Simulation summary

With DFT-r2SCAN, we obtain for MgB2C2 in Pnnm a G-modulus of 127 GPa and a Young's modulus of 296 GPa.